Simulation summary

With r2SCAN+rVV10, we obtain for the reaction PhCOOH → C7H5O2* + H* (by C-H scission; PhCOOH = benzoic acid) on bare W(110) (1.13 nm² cell) a C–H separation at the saddle point for the bond that breaks of 1.71 angstrom and a lower bound on the saddle-point imaginary frequency of 1095 cm⁻¹.

With r2SCAN+rVV10, we obtain for tetragonal (P42/nmc) Hf0.5Zr0.5O2 with Ca on 3.12% of the cation sites and compensating vacancies on 1.56% of the O sites (clamped to the polar phase's (111) plane at -2% biaxial strain, in its own lowest orientation, one quasi-random Zr16Hf15CaO63 cell) (remark: the tetragonal cell is distorted, and is tetragonal only on average) a mean atomic charge of Ca from Bader analysis of 1.58 e, a mean atomic charge of Hf from Bader analysis of 2.73 e, a mean atomic charge of Zr from Bader analysis of 2.69 e and a mean atomic charge of O from Bader analysis of -1.36 e.

Calculations on the reaction MeSH → SMe* + H* (by S-H scission; MeSH = methanethiol) on Ru (0001), bare (in-plane cell area 1.01 nm², pressure of the gas 10 Pa) with transition-state theory on rev-vdW-DF2//r2SCAN+rVV10 (remark: this method missed its lab check on sticking probabilities) yield a log10(net TOF / s⁻¹) at 150 °C, without competing reactions of 4.6, a log10(net TOF / s⁻¹) at 250 °C, without competing reactions of 4.5, a log10(net TOF / s⁻¹) at 350 °C, without competing reactions of 4.5 and a log10(net TOF / s⁻¹) at 450 °C, without competing reactions of 4.5.

With B2GP-PLYP-D3(BJ)//ωB97X-D3(BJ), we obtain for the F-loss channel forming C2F⁻ in DEA to gaseous C2F2 (parent molecule: difluoroacetylene) (remark: not checked against measurements) a thermodynamic threshold energy at 0 K of 2.17 eV.

With HSE06 on r2SCAN+rVV10 geometries, we obtain for a 180° domain wall on the (010) plane of Pca2_1 Hf0.5Zr0.5O2 (with the tetragonal pattern reversed and the polar layers in register, which is locally Pbca, cations ordered in planes that alternate along a) (remark: not checked against measurements) a theoretical VBM–CBM gap (of a single domain, on the supercell's k-mesh) of 5.74 eV, a theoretical VBM–CBM gap (with the walls, on the supercell's k-mesh) of 5.63 eV, a ΔE_VBM relative to a single domain of -0.01 eV and a ΔE_c relative to a single domain of -0.12 eV.

With ωB97X-D3(BJ), we obtain for the gas-phase addition WO2Cl2 + HCHO → W(HCOO)(OH)Cl2 a TS entropy at 298 K and 1 bar relative to separated reactants (singlet pathway, step 1 of 2) of -166.7 J/(mol K) and a ZPE contribution to ΔH‡ referenced to infinitely separated reactants (singlet channel, step 1 of 2) of 8.6 kJ mol⁻¹.

With ωB97M-V//r2SCAN+rVV10, we obtain for the reaction H(g) + SiH3* → SiH2* + H2(g) (abstraction by a radical) at a surface C atom at a step's edge on 4H-SiC(0001) with single-bilayer steps and hydrogen passivation everywhere but the reaction site (H on an adjacent C, 2.62 nm² surface cell) (remark: not checked against measurements) an energy of the separated products relative to the separated reactants of -0.56 eV, a product-complex energy relative to the separated reactants (products adsorbed, not yet desorbed) of -0.59 eV and a desorption energy of the gas-phase product of 0.03 eV.

Calculations on an ordered monolayer of the alcohol C4H10O (R-OH → RO* + H*, R = butyl, H* on a surface anion) on clean monoclinic HfO2(-111) (areal density 4.58 nm⁻², 2-molecule supercell) with rev-vdW-DF2 (remark: this kind of calculation missed its lab check; protons moved, so the layer isn't quite the equation's product) yield a monolayer thickness (top atom of the uncoated surface to top atom of the molecules, excluding H) of 4.6 angstrom.

With ωB97X-D3(BJ), we obtain for the gas-phase reaction MoCl5 + cyclo[NHSiH2NHSiH2] → Mo(cyclo[NSiH2NHSiH2])Cl4 + HCl (second reactant: a molecular model of a silazane ring of two Si; surface modeled: silicon nitride) a Mo–Cl interatomic distance for the bond that reacts in the first reactant of 2.28 angstrom, a MBO of the reacting Mo–Cl bond in reactant 1 of 1.13 and a Hirshfeld charge q_Mo in reactant 1 of 0.65 e.

With r2SCAN+rVV10, we obtain for zinc blende Al0.67Sc0.33N with In on 4.17% of the cation sites (stress-free, one quasi-random Al30Sc16In2N48 cell) a mean atomic charge of Al from Bader analysis of 2.48 e, a mean atomic charge of Sc from Bader analysis of 1.87 e, a mean atomic charge of In from Bader analysis of 1.47 e and a mean atomic charge of N from Bader analysis of -2.23 e.

With r2SCAN, we obtain for an O atom (bonded to 1 In and 2 Ga at 1.85 to 2.24 Å) in amorphous In-Ga-Zn-O (In:Ga:Zn = 2:1:1) (pristine structure from quench run 6) (remark: such values missed their lab check; a learned potential made the glass) a ¹⁷O NMR quadrupolar coupling parameter C_Q of 5.45 MHz and a quadrupolar asymmetry of 0.33.

Calculations on H2O2 on fluorinated m-ZrO2(-111), surface F density 18.0 × 10¹⁴ cm⁻² (intact molecule, surface coverage 0.75 nm^-2) with ωB97M-V//r2SCAN+rVV10 (remark: not checked against measurements; the surface is metastable, as it has a lower form; a bond of the surface opens) yield an adsorption energy, negative when adsorption is favourable of -1.04 eV.

With r2SCAN, we obtain for F_{O} in ordered Hf0.5Zr0.5O2 [Pc] (polar orthorhombic phase, Hf and Zr in alternate (001) planes, charge +1, on the O site with 2 Hf at 2.04 to 2.13 Å and 1 Zr at 2.17 Å, atom: Zr with 6 O at 2.03 to 2.25 Å and 1 F at 2.32 Å, 2.3 Å from the defect) a ground-state Bader charge of Zr of 2.67 e and a shift in the QTAIM atomic charge of Zr from its value in the defect-free crystal of 0.00 e.

Calculations on a 2-atom Sn cluster on α-cristobalite SiO2(101) at 4.9 F nm⁻² (not reacted with the substrate) with HSE06+D3(BJ)//r2SCAN+rVV10 (remark: the same calculation in r2SCAN+rVV10 missed its lab check; the flat form isn't level) yield an energy of the heaped or upright form less the flat-lying form of 0.03 eV.

With rev-vdW-DF2, we obtain for the reaction CH2NH* → CHNH* + H* on Al/Co-terminated CoAl(110) (remark: not checked against measurements) a surface reaction energy ΔE, each adsorbate in its own cell of -0.50 eV.

With ωB97M-V/C-PCM//B3LYP-D4, we obtain for F⁻-promoted Si–O bond hydrolysis of the SiO2 cluster model Si(OSiH3)2(OH)-OSiH3 in water (plus 3 explicit H2O, etchant conc. 1 M, proceeding associatively) (remark: this method missed its lab check; in ωB97M-V/SMD it lies below a neighboring minimum, so is no barrier from that side) a G(TS3, H transfer) − G(isolated reactants) at 25 °C of 57.9 kJ mol⁻¹.

With rev-vdW-DF2, we obtain for the reaction Ta(NH)F5* → Ta(NH)F4* + F* on N-terminated ε-TaN(10-11) (remark: this method missed its lab check; the barrier may be far too high, as the path may not begin at the reactant's lowest pose) an intrinsic activation energy of the surface step, from the adsorbed reactant of 0.51 eV.

Calculations on an O atom (bonded to 2 Ga and 1 Zn; 3.79 Å from the defect) at interstitial H (charge +1; as a hydroxyl; nearest metals Ga at 2.4 Å, Ga at 2.5 Å, Zn at 2.8 Å, Zn at 2.9 Å and Zn at 3.3 Å) in amorphous Ga-Zn-O with Ga:Zn = 2:1 with r2SCAN (remark: not checked against measurements; a learned potential made the glass; includes a lasting rearrangement of the glass; without the cell's charged background, about 0.2 eV higher per unit of positive charge; with the core hole its sign may differ) yield an initial-state contribution to the O 1s binding energy shift from the average over O atoms in the defect-free film of -0.30 eV and a defect-induced initial-state shift in the O 1s binding energy of the same atom of 0.25 eV.

Calculations on a C atom (bonded to 3 H and Al; one of 2 alike) of intact adsorbed AlMe2Cl on Al2O3 (amorphous, 7.2 surface OH per nm²) (adsorbed at an areal density of 0.90/nm²) with PBEsol ΔSCF on r2SCAN+rVV10 geometries (remark: not checked against measurements; one small patch, and a learned potential made the glass; the surface is metastable, as it has a lower form; a bond of the surface opens) yield a C 1s XPS chemical shift vs. gas-phase Al(CH3)2Cl (its C bonded to 3 H and Al) of -1.48 eV.

Calculations on HF attack with Si–N bond breaking at the Si(OH)2-NH site of a Si(OH)2NH(SiH2NH)3 ring cluster representing silicon nitride in aqueous medium (associative alternative to the lowest reaction path identified, at 1 M etchant with 3 more explicit waters) with r2SCAN-D4/SMD//B3LYP-D4 (remark: this method missed its lab check; ωB97M-V's Si-N barriers are far below those from measured etch rates) yield a Gibbs free energy barrier at 25 °C (largest rise from the reactants or any preceding minimum) of 50.2 kJ mol⁻¹.

With r2SCAN+rVV10, we obtain for the COS adsorption complex on clean Mo(110) (intact molecule, surface coverage 0.89 nm^-2) (remark: partly dissociated, with a bond stretched by over 18%; at best metastable, as a reacted form is lower in r2SCAN+rVV10) a shortest interfacial S-Mo bond, adsorbate S to substrate Mo of 2.43 angstrom, a shortest interfacial O-Mo bond, adsorbate O to substrate Mo of 2.13 angstrom, a shortest interfacial C-Mo bond, adsorbate C to substrate Mo of 2.11 angstrom, a largest Δd(S-C) on adsorption of 0.307 angstrom and a largest Δd(C-O) on adsorption of 0.187 angstrom.

With r2SCAN, we obtain for the polar Pca2₁ phase of HfO2 with 3.12 cat.% Sr and compensating vacancies on 1.56% of O sites (uniform cation-plane-crossing switching path through Pbcm (oxygen crosses), (111) film, ε_biax = -2%, one quasirandom Hf31SrO63 cell) (remark: not checked against measurements) a polarization reversal barrier of 156.1 meV per formula unit, an E_reversed − E_initial (dopants fixed in place) of -1.2 meV per formula unit and a spontaneous polarization P_s (half the switched charge along c) of 65.2 μC/cm2.

Calculations on CH2CH* decomposition to CH2* + CH* on an Ni-terminated δ-Ni2Si(100) slab with axes labelled so that b < a < c with rev-vdW-DF2 yield a stretched C–C distance of the dissociating bond in the transition state of 2.05 angstrom, an imaginary frequency of the transition state (magnitude, rigid slab) of 349 cm⁻¹, a net atomic Bader charges summed over the adsorbate in the transition state of -1.34 e and a zero-point vibrational energy correction to the forward reaction barrier of -0.11 eV.

With rev-vdW-DF2//PBE0-D3(BJ), we obtain for the gas-phase reaction Rh(acac)(cod) → Rh(CH3)(cod) + CH3C(O)CHCO (acac: acetylacetonate, cod: 1,5-cyclooctadiene) (remark: the same calculation in ωB97M-V missed its lab check on main-group barriers; the saddle lies below the separated products; a bond opens before this saddle, over an unknown barrier) an enthalpy of activation at 298 K for a single step of 146.6 kJ mol⁻¹.

With ωB97X-D3(BJ), we obtain for the ligand redistribution NbF5(g) + Zn(C2H5)2(g) → Nb(C2H5)F4(g) + Zn(C2H5)F(g) a Nb–F interatomic distance for the bond that reacts in the first reactant of 1.87 angstrom, a MBO of the reacting Nb–F bond in reactant 1 of 0.93, a Hirshfeld charge q_Nb in reactant 1 of 1.16 e, an internuclear distance of the reacting Zn–C bond in the second reactant of 1.96 angstrom, a Mayer bond order (MBO) of the reactive Zn–C bond in the second reactant of 0.97 and a charge on the zinc centre in the second reactant by Hirshfeld partitioning of 0.48 e.

Calculations on TS3 for In–As cleavage by H3PO4 in the InAs cluster model InCl2(H2O)-AsH2 in aqueous solution (3 further explicit waters, etchant at 1 mol/L, a path on which the metal first binds the new group; at this point: In-As breaks) with B3LYP-D4/C-PCM yield an In–As_LG distance (LG: leaving group) of 3.699 angstrom and a magnitude of the unstable-mode frequency of 62 cm⁻¹.

With r2SCAN+rVV10, we obtain for one He atom in non-crystalline Si3N4 (remark: not checked against measurements; a learned potential made the glass) a binding energy at the deepest site in the host (free gas as zero, negative if bound, median across 5 cells) of 0.11 eV and an energy of solution from the free gas into the most stable site, zero-point energy included (negative if bound, median of 5 simulation cells) of 0.15 eV.

Calculations on cyclo[C(C)CHCHCHCH]* + * → cyclo[C(C)CCHCHCH]* + H* over Ir(111) with r2SCAN+rVV10//rev-vdW-DF2 (remark: not checked against measurements) yield a surface reaction energy ΔE, each adsorbate in its own cell of 0.34 eV.

Calculations on an O atom (bonded to 2 Si at 1.60 to 1.64 Å with an angle of 150°; 3.0 Å from the defect's centre; 4.2 Å into the amorphous SiO2 from the interface) at interstitial H (charge -1; 4.5 Å into the amorphous SiO2 from the interface) in a stack of SiO2 on Si0.5Ge0.5(001) strained to Si with r2SCAN ΔSCF on HSE06 geometries (remark: atoms' shifts narrowly missed their lab check; one small model of the interface; the alloy is an ordered stand-in) yield an O 1s chemical shift from the average binding energy in the bulk-like region of the amorphous SiO2 in the absence of the defect of -1.08 eV.

Calculations on wurtzite ZnO(10-10) with 11.9 H/nm² adsorbed on the bare surface (1.34 nm² slab cell) with HSE06//r2SCAN+rVV10 yield a modification-induced vacuum level shift, measured against the potential deep inside the slab of 0.85 eV.

With r2SCAN+rVV10 on r2SCAN geometries, we obtain for brittle cleavage parallel to the (01-12) crystallographic plane of AlN [P6_3mc] (wurtzite structure, with a stepped cut in a cell of 6.21 × 7.96 Å at 67°) (remark: not checked against measurements; may depend on the slab's thickness) an ideal work of separation to form two relaxed surfaces in the most favorable configuration found with r2SCAN of 6.78 J m⁻².

With transition-state theory on r2SCAN+rVV10, we obtain for (cyclopentadienyl)tris(dimethylamido)hafnium adsorbed on a full inhibitor layer of pivalic acid (bound by tBuCOOH → C5H9O2* + ½ H2; 3.4 per nm²) on Cu (111), bare (in-plane cell area 1.48 nm², pressure of the gas 10 Pa) (remark: not checked against measurements; with estimated vibrations) a log10 of the equilibrium fractional coverage by the intact molecule at 250 °C, ignoring reactions of -10.1.